DFT results

Task: estimate the r²SCAN+SOC result for a (100) slab of LaYS3 (lanthanum yttrium sulfide) (No. 11) (15.6 Å thick film).
Answer: calculated minimum direct band gap 1.471 eV